BaRh (space group Pnma) | r2SCAN | field gradient Vzz (Ba): -7.90 ×10²¹ V/m² | field gradient's asymmetry (Ba): 0.10 | quadrupole coupling size (Ba): 45.1 MHz | highest NQR line (Ba): 22.6 MHz | field gradient Vzz (Rh): 4.78 ×10²¹ V/m² | field gradient's asymmetry (Rh): 0.14
IrO8S2Tl (space group P-3, trigonal) | r2SCAN | field gradient Vzz (Tl): 5.83 ×10²¹ V/m² | field gradient's asymmetry (Tl): 0.00 | field gradient Vzz (S): -3.35 ×10²¹ V/m² | field gradient's asymmetry (S): 0.00 | quadrupole coupling size (S): 5.61 MHz | highest NQR line (S): 2.81 MHz